Calculated properties

1. Ag8PdZnAl2 (space group Cm, #8), near configuration: PBEsol density of states within about 0.4 eV of the Fermi energy 0.308 states/eV per atom
2. In2GaP3 (space group Pmm2, #25), neutral In-on-P antisite (site 1 of 4), vs. pure elements, 24 atoms/cell: PET-OMat-S (machine-learned potential) energy of formation 2.4 eV
3. Al3B2P4As (space group Cm): HSE06 heat of formation -0.4 eV per atom
4. Ca2Pt3Cu (space group R-3m), Mn substituting for Cu, 1 in 4: PBEsol+DMFT largest persistent d-electron local moment in the paramagnet 3.643 Bohr magnetons, largest equal-time local magnetic moment of any d shell 3.775 Bohr magnetons